| compound | symmetry | system | theory | theoretical energy band gap [eV] | experimental value |
|---|---|---|---|---|---|
| Mn₃Co₄Al | Im3̄m, no. 229 | - | DFT (r2SCAN) | 0.0 | - |
| GdCrC2 | Amm2 | - | DFT (r2SCAN) | 0.0 | - |
| indium antimonide | - | - | hybrid DFT (HSE06) | 0.4 | band gap = 0.18 eV (cubic, 300 K) |
| CsClO4 | P-3m1 | - | hybrid DFT (HSE06) | 7.4 | - |
| barium metaphosphate | C2, no. 5 | - | DFT (r2SCAN) | 6.1 | - |
| K2MnP2O7 | Pmmn | - | r2SCAN+U | 3.0 | - |
| InGaAl₂Sb₄ | I4̄, no. 82 | - | hybrid DFT (HSE06) | 1.3 | - |
| Rb₂MoBr₄ | P4/mmm, no. 123 | - | r2SCAN+U | 3.7 | - |
| Ca₂SbI | R3̄m, no. 166 | - | r2SCAN+rVV10 | 1.4 | - |
| TlAtF₆ | P3m1, no. 156 | - | G0W0 with spin-orbit coupling | 6.1 | - |
| LiAu2P | I41/amd | - | hybrid DFT (HSE06) | 1.0 | - |
| Ra2BaI6 | I4/mmm | start: r²SCAN | GW (G₀W₀@r2SCAN) | 5.8 | - |